Calculated properties

CuPtPSe2 in Cmc21
functional: r2SCAN
shear modulus: 44.4 GPa
Young's modulus: 118 GPa
Poisson ratio: 0.33
density: 8.03 g/cm³
hydrostatic bulk modulus: 114 GPa
universal anisotropy index: 0.87

AgCaCuF₆ in #163
functional: r2SCAN
shear modulus: 17.7 GPa
Young's modulus: 48.2 GPa
Poisson ratio: 0.36
density: 4.34 g/cm³
hydrostatic bulk modulus: 47.9 GPa
universal anisotropy index: 0.91

Ge₂InLa₄ in #122
functional: r2SCAN
shear modulus: 16.9 GPa
Young's modulus: 45.4 GPa
Poisson ratio: 0.34
density: 6.28 g/cm³
hydrostatic bulk modulus: 47.2 GPa
universal anisotropy index: 2.7

Sc3CuAu2Zn3 in P-62m
functional: r2SCAN
shear modulus: 36.1 GPa
Young's modulus: 97.3 GPa
Poisson ratio: 0.35
density: 8.36 g/cm³
hydrostatic bulk modulus: 106 GPa
universal anisotropy index: 1.6

FePt6In in P4/mmm
functional: r2SCAN
shear modulus: 76.2 GPa
Young's modulus: 206 GPa
Poisson ratio: 0.35
density: 18 g/cm³
hydrostatic bulk modulus: 232 GPa
universal anisotropy index: 0.32

Ni2Ge in P63/mmc
functional: r2SCAN
shear modulus: 51.3 GPa
Young's modulus: 142 GPa
Poisson ratio: 0.38
density: 9.14 g/cm³
hydrostatic bulk modulus: 196 GPa
universal anisotropy index: 0.99

Pt₄Rh₅ in #139
functional: r2SCAN
shear modulus: 122 GPa
Young's modulus: 319 GPa
Poisson ratio: 0.31
density: 16.6 g/cm³
hydrostatic bulk modulus: 279 GPa
universal anisotropy index: 0.20

MnNi₅Zn₆ in #71
functional: r2SCAN
shear modulus: 60.1 GPa
Young's modulus: 159 GPa
Poisson ratio: 0.33
density: 8.57 g/cm³
hydrostatic bulk modulus: 153 GPa
universal anisotropy index: 3.4

Ni₂RhZn₃ in #65
functional: r2SCAN
shear modulus: 73.3 GPa
Young's modulus: 193 GPa
Poisson ratio: 0.32
density: 9.47 g/cm³
hydrostatic bulk modulus: 178 GPa
universal anisotropy index: 1.9

La3S4 in I-43d
functional: r2SCAN
shear modulus: 26.4 GPa
Young's modulus: 71.4 GPa
Poisson ratio: 0.35
density: 5.39 g/cm³
hydrostatic bulk modulus: 78.9 GPa
universal anisotropy index: 0.04
expt.: density = 5.44 g/cm³ (x-ray), bulk modulus = 74 GPa

Nd4Ge3S12 in R3c
functional: r2SCAN
shear modulus: 15.0 GPa
Young's modulus: 41.3 GPa
Poisson ratio: 0.38
density: 4.49 g/cm³
hydrostatic bulk modulus: 55.8 GPa
universal anisotropy index: 2.8
expt.: density = 4.59 g/cm³ (rhombohedral, hexagonal axes, calculated from X-ray cell)

Y8P3NS4 in R-3m
functional: r2SCAN
shear modulus: 67.7 GPa
Young's modulus: 165 GPa
Poisson ratio: 0.22
density: 4.67 g/cm³
hydrostatic bulk modulus: 98.2 GPa
universal anisotropy index: 0.48

AsFeNTh in #129
functional: r2SCAN
shear modulus: 49.7 GPa
Young's modulus: 126 GPa
Poisson ratio: 0.27
density: 8.63 g/cm³
hydrostatic bulk modulus: 85.2 GPa
universal anisotropy index: 0.93

Zr2IrGa in P21/m
functional: r2SCAN
shear modulus: 55.5 GPa
Young's modulus: 147 GPa
Poisson ratio: 0.33
density: 9.65 g/cm³
hydrostatic bulk modulus: 137 GPa
universal anisotropy index: 2.1

NiRhW in #44
functional: r2SCAN
shear modulus: 119 GPa
Young's modulus: 314 GPa
Poisson ratio: 0.32
density: 14.4 g/cm³
hydrostatic bulk modulus: 293 GPa
universal anisotropy index: 1.3

Mn₄P₂Y in #136
functional: r2SCAN
shear modulus: 78.3 GPa
Young's modulus: 181 GPa
Poisson ratio: 0.16
density: 6.03 g/cm³
hydrostatic bulk modulus: 86.5 GPa
universal anisotropy index: 0.28

M′-type NdO₄Ta
functional: r2SCAN
shear modulus: 71.7 GPa
Young's modulus: 187 GPa
Poisson ratio: 0.30
density: 8.13 g/cm³
hydrostatic bulk modulus: 156 GPa
universal anisotropy index: 0.25

PtRh₂Ru in #123
functional: r2SCAN
shear modulus: 159 GPa
Young's modulus: 404 GPa
Poisson ratio: 0.27
density: 14.8 g/cm³
hydrostatic bulk modulus: 292 GPa
universal anisotropy index: 0.23

Ca₃O₆RhY in #167
functional: r2SCAN
shear modulus: 57.7 GPa
Young's modulus: 150 GPa
Poisson ratio: 0.30
density: 4.85 g/cm³
hydrostatic bulk modulus: 124 GPa
universal anisotropy index: 1.0

PdPtS₂ in #47
functional: r2SCAN
shear modulus: 28.3 GPa
Young's modulus: 78.9 GPa
Poisson ratio: 0.40
density: 8.08 g/cm³
hydrostatic bulk modulus: 117 GPa
universal anisotropy index: 3.4

C₁₀H₁₀Cl₂N₂ in #2
functional: r2SCAN+rVV10
shear modulus: 5.2 GPa
Young's modulus: 13.5 GPa
Poisson ratio: 0.30
density: 1.50 g/cm³
hydrostatic bulk modulus: 10.3 GPa
universal anisotropy index: 4.3

C4H12Cu2F4N2O4 in C2/c
functional: r2SCAN+rVV10
shear modulus: 10.3 GPa
Young's modulus: 26.6 GPa
Poisson ratio: 0.29
density: 2.37 g/cm³
hydrostatic bulk modulus: 16.2 GPa
universal anisotropy index: 2.2

Sc4RuIr in P4/mmm
functional: r2SCAN
shear modulus: 37.6 GPa
Young's modulus: 97.3 GPa
Poisson ratio: 0.29
density: 6.46 g/cm³
hydrostatic bulk modulus: 76.5 GPa
universal anisotropy index: 0.24

Al₃Sr₂Zn₅ in #115
functional: r2SCAN
shear modulus: 29.2 GPa
Young's modulus: 74.8 GPa
Poisson ratio: 0.28
density: 4.67 g/cm³
hydrostatic bulk modulus: 56.8 GPa
universal anisotropy index: 0.47